Crystal  Symmetry  Method  Voigt–Reuss–Hill shear modulus [GPa]  VRH-averaged elastic modulus E [GPa]  Elastic tensor component C$_{11}$ [GPa]  Elastic tensor component C$_{12}$ [GPa]  Elastic tensor component C$_{13}$ [GPa]  Elastic tensor component C$_{33}$ [GPa]
Ta$_{4}$InAlC$_{2}$  P$\bar{6}$m2, no. 187  PET-OMat-S (machine-learned potential)  106.5  266.5  306.4  101.8  122.0  298.9